Relaxed structures from a DFT study of the reaction Ir(Me-amd)(CO)2* → Ir(CH3NC(CH3)NCH2)(CO)2* + H* on Ir(111) precovered with 5.6 NH per nm²

They can include metastable forms and reference structures, such as a clean host or a free molecule. Learned potentials proposed many of the starting structures, and made any amorphous part.

A slab (H9Ir150N9), relaxed in rev-vdW-DF2 with the first 100 atoms held:
168
Lattice="13.643 0 0 -6.8215 11.8152 0 0 0 30" pbc="T T F"
Ir 1.364 0.788 6
Ir 4.093 0.788 6
Ir 6.821 0.788 6
Ir 9.55 0.788 6
Ir 12.279 0.788 6
Ir 0 3.151 6
Ir 2.729 3.151 6
Ir 5.457 3.151 6
Ir 8.186 3.151 6
Ir 10.914 3.151 6
Ir -1.364 5.514 6
Ir 1.364 5.514 6
Ir 4.093 5.514 6
Ir 6.822 5.514 6
Ir 9.55 5.514 6
Ir -2.729 7.877 6
Ir 0 7.877 6
Ir 2.729 7.877 6
Ir 5.457 7.877 6
Ir 8.186 7.877 6
Ir -4.093 10.24 6
Ir -1.364 10.24 6
Ir 1.364 10.24 6
Ir 4.093 10.24 6
Ir 6.822 10.24 6
Ir 0 0 8.228
Ir 2.729 0 8.228
Ir 5.457 0 8.228
Ir 8.186 0 8.228
Ir 10.914 0 8.228
Ir -1.364 2.363 8.228
Ir 1.364 2.363 8.228
Ir 4.093 2.363 8.228
Ir 6.822 2.363 8.228
Ir 9.55 2.363 8.228
Ir -2.729 4.726 8.228
Ir 0 4.726 8.228
Ir 2.729 4.726 8.228
Ir 5.457 4.726 8.228
Ir 8.186 4.726 8.228
Ir -4.093 7.089 8.228
Ir -1.364 7.089 8.228
Ir 1.364 7.089 8.228
Ir 4.093 7.089 8.228
Ir 6.821 7.089 8.228
Ir -5.457 9.452 8.228
Ir -2.729 9.452 8.228
Ir 0 9.452 8.228
Ir 2.729 9.452 8.228
Ir 5.457 9.452 8.228
Ir 0 1.575 10.456
Ir 2.729 1.575 10.456
Ir 5.457 1.575 10.456
Ir 8.186 1.575 10.456
Ir 10.914 1.575 10.456
Ir -1.364 3.938 10.456
Ir 1.364 3.938 10.456
Ir 4.093 3.938 10.456
Ir 6.822 3.938 10.456
Ir 9.55 3.938 10.456
Ir -2.729 6.301 10.456
Ir 0 6.301 10.456
Ir 2.729 6.301 10.456
Ir 5.457 6.301 10.456
Ir 8.186 6.301 10.456
Ir -4.093 8.665 10.456
Ir -1.364 8.665 10.456
Ir 1.364 8.665 10.456
Ir 4.093 8.665 10.456
Ir 6.821 8.665 10.456
Ir -5.457 11.027 10.456
Ir -2.729 11.027 10.456
Ir 0 11.027 10.456
Ir 2.729 11.027 10.456
Ir 5.457 11.027 10.456
Ir 1.364 0.788 12.684
Ir 4.093 0.788 12.684
Ir 6.821 0.788 12.684
Ir 9.55 0.788 12.684
Ir 12.279 0.788 12.684
Ir 0 3.151 12.684
Ir 2.729 3.151 12.684
Ir 5.457 3.151 12.684
Ir 8.186 3.151 12.684
Ir 10.914 3.151 12.684
Ir -1.364 5.514 12.684
Ir 1.364 5.514 12.684
Ir 4.093 5.514 12.684
Ir 6.822 5.514 12.684
Ir 9.55 5.514 12.684
Ir -2.729 7.877 12.684
Ir 0 7.877 12.684
Ir 2.729 7.877 12.684
Ir 5.457 7.877 12.684
Ir 8.186 7.877 12.684
Ir -4.093 10.24 12.684
Ir -1.364 10.24 12.684
Ir 1.364 10.24 12.684
Ir 4.093 10.24 12.684
Ir 6.822 10.24 12.684
Ir -0.001 0.009 14.882
Ir 5.455 0.009 14.894
Ir 8.186 0.009 14.892
Ir -1.364 2.367 14.928
Ir 1.365 2.365 14.93
Ir 4.089 2.372 14.869
Ir 6.821 2.377 14.922
Ir 9.55 2.37 14.868
Ir -2.725 4.721 14.893
Ir -0.001 4.715 14.908
Ir 2.724 4.719 14.896
Ir 5.437 4.726 14.934
Ir 8.208 4.726 14.935
Ir -1.375 7.085 14.89
Ir 1.376 7.084 14.89
Ir 4.1 7.078 14.922
Ir 6.82 7.091 14.873
Ir 9.543 7.078 14.92
Ir -2.741 9.447 14.886
Ir 2.739 9.449 14.887
Ir -0.001 9.458 14.887
Ir 5.469 9.455 14.922
Ir 8.172 9.454 14.92
Ir -4.103 11.813 14.909
Ir 4.103 11.813 14.909
Ir 2.791 1.526 17.123
Ir 8.132 1.525 17.149
Ir 10.864 1.528 17.121
Ir 6.82 3.933 17.104
Ir -2.691 6.335 17.117
Ir 2.69 6.33 17.114
Ir -0.001 6.41 17.055
Ir -4.035 8.701 17.126
Ir -1.362 8.679 17.068
Ir 1.361 8.677 17.067
Ir 4.032 8.703 17.132
Ir -5.428 11.05 17.142
Ir -2.727 10.979 17.055
Ir 0.001 11.013 17.077
Ir 2.728 10.98 17.059
Ir 5.433 11.056 17.135
Ir 5.517 1.525 17.152
Ir 0.004 1.571 17.229
Ir -1.352 3.966 17.235
Ir 1.351 3.97 17.238
Ir 4.092 3.94 17.259
Ir 9.548 3.944 17.252
Ir 5.421 6.295 17.262
Ir 8.221 6.295 17.257
Ir 6.82 8.716 17.26
N 4.15 2.256 18.412
N 9.504 2.259 18.406
N -2.711 4.839 18.449
N 6.822 5.42 18.449
N 5.342 7.955 18.433
N 8.296 7.953 18.431
N 6.824 11.745 18.428
N -0.001 3.147 18.483
N 2.713 4.84 18.453
H 4.161 2.219 19.436
H 9.495 2.224 19.43
H -0.002 3.145 19.51
H -2.704 4.848 19.474
H 2.704 4.853 19.479
H 6.825 5.408 19.475
H 5.32 7.96 19.458
H 8.321 7.956 19.456
H 6.825 11.731 19.453
